With PBEsol ΔSCF on r2SCAN+rVV10 geometries, we obtain for a Si atom (in CH3Cl2Si; bonded to C and 2 Cl, and to Si of the surface) of reacted SiMeCl3 (split into CH3Cl2Si (on Si) and Cl (on Si)) on bare Si(100), with buckled dimers (p(2×2)) (coverage 0.85 per nm²) (remark: its lab check passed, but had no case like this; other products may be lower) a binding energy Eb of the silicon 2p3/2 level with respect to the vacuum level of the surface without adsorbates (calibrated to one measured line) of 106.51 eV and a Si 2p3/2 chemical shift referenced to the substrate's own Si 2p3/2 line of 2.17 eV.

Calculations on a Si atom (in Cl2Si; bonded to 2 Cl, and to 2 Ru of the surface) of reacted SiHCl3 (split into Cl2Si (on Ru), H (on Ru) and Cl (on Al and Ru)) on pristine RuAl(110) (coverage 1.00 per nm²) with PBEsol ΔSCF on r2SCAN+rVV10 geometries (remark: its lab check passed, but had no case like this; other products may be lower) yield a Si 2p3/2 binding energy (referenced to the Fermi level, calibrated to one measured line) of 100.33 eV.